Calculated properties

fluorinated monoclinic HfO2(001), with 7.6 bridging F per nm², C atom (bonded to 3 F and C; C-F 1.31 to 1.42 Å, C-C 1.55 Å) of intact adsorbed hexafluoroacetylacetone (enol), coverage 0.95 per nm² by r2SCAN+rVV10 (remark: one of several forms of this termination; the surface is metastable, as it has a lower form; at best metastable, as a reacted form is lower) => vertical distance above the highest heavy atom of the adsorbate-free surface 1.9 angstrom